compound  space group  functional  remark  result
GaPdRhMn  I-4m2, No. 119  r²SCAN  metallic, and in good metals electrons carry most of the heat  Pugh's ratio B/G 2.47; speed of longitudinal sound waves 5.27 km/s; transverse sound velocity 2.70 km/s; average speed of sound 3.02 km/s; Debye temperature (Θ_D) 373 K; minimum lattice thermal conductivity 1.0 W/m-K
C8H5NO8U  C2/c  r2SCAN+rVV10  -  shear elastic modulus 12.5 GPa; E 32.7 GPa; transverse contraction ratio 0.31; ρ 3.14 g cm⁻³; K 18.1 GPa; universal anisotropy index A^U 11
MnIBr2  Cm  r2SCAN+U+rVV10  -  unsigned quadrupole coupling constant (QCC) of I 790 MHz; I NQR frequency ν_NQR (highest line) 230 MHz
C8H6N6NiZn  C2/c  r2SCAN+rVV10  -  n(Zn 3d) per atom summed over filled states 9.9; centroid of the occupied Zn 3d PDOS (E_VBM = 0) -5.45 eV; n(Ni 3d) per atom summed over filled states 8.6; centroid of the occupied Ni 3d PDOS (E_VBM = 0) -1.59 eV; n(C 2p) per atom summed over filled states 2.6; centroid of the occupied C 2p PDOS (E_VBM = 0) -4.60 eV